{"compound": "MgZnSe2", "space_group": "No. 62", "method": "r2SCAN+rVV10", "heat of formation [eV per atom]": -1.00}